{"compound": "beta-quartz SiO2", "system": "+3% biaxial strain in (0001), no Poisson relaxation", "method": "BKS (force field)", "strain energy per atom [meV/atom]": 26.91, "direction-averaged in-plane stress σip (positive for tension) [GPa]": 9.951}
{"compound": "Ta2NbN3", "space_group": "P-6, no. 174", "system": "biaxially strained by -2.4% in the (0001) plane", "method": "PET-OMat-S (machine-learned potential)", "strain energy per atom [meV/atom]": 27.44, "direction-averaged in-plane stress σip (positive for tension) [GPa]": -16.16}
{"compound": "HfO2", "space_group": "P42/nmc, no. 137", "system": "+2.4% uniaxial strain parallel to [001]", "method": "MACE-MPA-0+D3(BJ) (machine-learned potential)", "strain energy per atom [meV/atom]": 5.254, "longitudinal stress in uniaxial tension (+) or compression (−) [GPa]": 6.028}
{"compound": "ordered AlP0.5Sb0.5", "space_group": "P3m1, no. 156", "system": "-0.5% uniaxial strain parallel to [11-20]", "method": "DFT-PBEsol", "strain energy per atom [meV/atom]": 0.185, "longitudinal stress in uniaxial tension (+) or compression (−) [GPa]": -0.482}
{"compound": "GaSb-I", "system": "+3% uniaxial strain parallel to [001]", "method": "DFT-PBE", "strain energy per atom [meV/atom]": 4.377, "longitudinal stress in uniaxial tension (+) or compression (−) [GPa]": 1.690}
{"compound": "BeZnSeTe", "space_group": "P3m1, no. 156", "system": "biaxially strained by +1.5% in the (0001) plane", "method": "PBE+D3(BJ)", "strain energy per atom [meV/atom]": 3.736, "direction-averaged in-plane stress σip (positive for tension) [GPa]": 1.959}
{"compound": "TaWCo6", "space_group": "P4/mmm, no. 123", "system": "biaxially strained by -2.4% in the (001) plane", "method": "EAM (force field)", "strain energy per atom [meV/atom]": 4.117, "direction-averaged in-plane stress σip (positive for tension) [GPa]": -2.644}
{"compound": "GeSi2O6", "space_group": "C222", "system": "+3% uniaxial strain along [001]", "method": "MACE-MPA-0 (machine-learned potential)", "strain energy per atom [meV/atom]": 3.382, "longitudinal stress in uniaxial tension (+) or compression (−) [GPa]": 2.482}